DFT results

| crystal | symmetry | functional | result |
|---|---|---|---|
| Yb2IrGe2 | C2/m | r²SCAN | Ir-site V_zz 17.9 ×10²¹ V/m²; asymmetry parameter of the electric field gradient at Ir 0.46; absolute value of eQV_zz/h at the iridium nucleus 354 MHz; highest zero-field quadrupole resonance frequency of the Ir nuclei 183 MHz |
| Mg6IrCu5 | Cmmm | r²SCAN | Ir-site V_zz 3.83 ×10²¹ V/m²; asymmetry parameter of the electric field gradient at Ir 0.01; absolute value of eQV_zz/h at the iridium nucleus 75.6 MHz; highest zero-field quadrupole resonance frequency of the Ir nuclei 37.8 MHz |
| Ca2PtGe3 | P6/mmm | r²SCAN | Pt-site V_zz 39.1 ×10²¹ V/m²; asymmetry parameter of the electric field gradient at Pt 0.00; asymmetry parameter of the electric field gradient at Ge 0.61 |
| Pd3PtAu | P21/c | r²SCAN | Pt-site V_zz -1.11 ×10²¹ V/m²; asymmetry parameter of the electric field gradient at Pt 0.59; Au-site V_zz -1.10 ×10²¹ V/m²; asymmetry parameter of the electric field gradient at Au 0.60; absolute value of eQV_zz/h at the gold nucleus 14.5 MHz; highest zero-field quadrupole resonance frequency of the Au nuclei 7.68 MHz |